Within HSEsol, the (11-20) surface of Cs2PbF6 (space group P-3m1) (6.4 Å film) is found to have a calculated Eg of 5.96 eV.
Nb substituting for Ti in TiNi2Cu (space group Pmmn) (1 in 8) was studied in r2SCAN meta-GGA, where its cell parameter a equals 4.208 angstrom, its unit-cell edge length b equals 5.133 angstrom, its lattice parameter c equals 4.397 angstrom, its ⟨dNN⟩ (dopant site, 12-fold coordination) equals 2.585 angstrom and its volumetric strain based on volume per atom equals 0.639 %.
Within DFT-LDA, SrNi₄Cu₈ (space group #139) (remark: doubtful: it includes the strain energy of another functional's geometry) is found to have a heat of formation of 0.01 eV atom⁻¹.
Within MACE-MPA-0 (machine-learned potential), V_{O}⁰ (5-fold site) in Ba₂AgSbO₆ (space group #87) (50-site supercell, all Δμ = 0 relative to the elemental phases) is found to have a formation energy E_f of 0.79 eV.